We ran r2SCAN on a $\mathrm{Cl_{C}}$ center in 4H-SiC (P6$_{3}$mc) (4H host, defect of charge +1 at the C site having 4 Si atoms between 1.88 and 1.90 Å away) (remark: such values missed their lab check; the ground state's spin is unsure) and found that its initial-state C 1s binding-energy shift from the perfect crystal (mean over 3 atoms 3.1 Å from the defect's centre, the 3rd highest in value of 3 sorts there) is 0.32 eV, its initial-state C 1s binding-energy shift from the perfect crystal (mean over 5 atoms 3.1 Å from the defect's centre, the 2nd highest in value of 3 sorts there) is 0.73 eV and its initial-state C 1s binding-energy shift from the perfect crystal (mean over 4 atoms 3.1 Å from the defect's centre, the highest in value of 3 sorts there) is 0.79 eV.

We ran r2SCAN on N on C's site next to S on C's site in C (Fd-3m) (charge +1) (remark: such values missed their lab check; one k-point can split like atoms by about 0.3 eV) and found that its initial-state C 1s binding-energy shift from the perfect crystal (mean over 3 atoms 1.9 Å from the defect's centre) is 1.54 eV, its initial-state C 1s binding-energy shift from the perfect crystal (one atom 2.2 Å from the defect's centre) is 1.57 eV, its initial-state C 1s binding-energy shift from the perfect crystal (mean over 2 atoms 2.3 Å from the defect's centre) is 1.56 eV, its initial-state C 1s binding-energy shift from the perfect crystal (mean over 2 atoms 2.6 Å from the defect's centre) is 0.96 eV, its initial-state C 1s binding-energy shift from the perfect crystal (mean over 2 atoms 2.7 Å from the defect's centre) is 1.14 eV and its initial-state C 1s binding-energy shift from the perfect crystal (mean over 3 atoms 3.1 Å from the defect's centre) is 0.45 eV.